Ni3Rh (10-10) surface [P63/mmc], 8.8 Å film
functional: r²SCAN
mean nearest-neighbor separation: 2.457 Å
film thickness measured between the outermost atomic centers: 7.203 Å
closest atom–atom distance: 2.409 Å

Hf3BSe3 [P21/m], (010) surface, 8.9 Å film
functional: r²SCAN
mean nearest-neighbor separation: 2.416 Å
film thickness measured between the outermost atomic centers: 10.87 Å
closest atom–atom distance: 2.256 Å

WNb3C4 (11-20) surface [R-3m], 7.8 Å film
functional: r²SCAN
mean nearest-neighbor separation: 2.117 Å
film thickness measured between the outermost atomic centers: 6.418 Å
closest atom–atom distance: 2.018 Å

Zn2PdLaSi (010) surface [Imm2], 8.6 Å film
functional: r²SCAN
mean nearest-neighbor separation: 2.558 Å
film thickness measured between the outermost atomic centers: 6.944 Å
closest atom–atom distance: 2.374 Å

CuNiLa2Ge2 (11-20) surface [P-6m2], 6.2 Å film
functional: r²SCAN
mean nearest-neighbor separation: 2.569 Å
film thickness measured between the outermost atomic centers: 4.390 Å
closest atom–atom distance: 2.331 Å

AgAuZr4 (101) surface [P4/mmm], 12.5 Å film
functional: r²SCAN
mean nearest-neighbor separation: 2.968 Å
film thickness measured between the outermost atomic centers: 11.23 Å
closest atom–atom distance: 2.913 Å

GeSeTe [Pmm2], sheet, 3 layers
functional: r²SCAN+D3(BJ)
mean nearest-neighbor separation: 2.469 Å
thickness excluding van der Waals radii: 14.98 Å
average layer-to-layer distance: 5.881 Å

TiSnPtS6 [Cm], sheet, 2 layers
functional: r²SCAN+rVV10
mean nearest-neighbor separation: 2.417 Å
thickness excluding van der Waals radii: 8.767 Å
average layer-to-layer distance: 5.832 Å

Pd3HfSc2Ge3 (010) surface [Amm2], 5.8 Å film
functional: r²SCAN
mean nearest-neighbor separation: 2.619 Å
film thickness measured between the outermost atomic centers: 4.516 Å
closest atom–atom distance: 2.527 Å

ordered Ga0.5Al0.5As0.5Sb0.5 (010) surface [Cm], 13.3 Å film
functional: r²SCAN
mean nearest-neighbor separation: 2.613 Å
film thickness measured between the outermost atomic centers: 11.48 Å
closest atom–atom distance: 2.495 Å

GaNiTlF6 (11-20) surface [P312], 10.4 Å film
functional: HSE06
mean nearest-neighbor separation: 1.960 Å
film thickness measured between the outermost atomic centers: 10.19 Å
closest atom–atom distance: 1.772 Å

ordered Cd0.5Zn0.5S0.5Se0.5 (010) surface [Pm], 14.1 Å film
functional: r²SCAN
mean nearest-neighbor separation: 2.400 Å
film thickness measured between the outermost atomic centers: 12.48 Å
closest atom–atom distance: 2.251 Å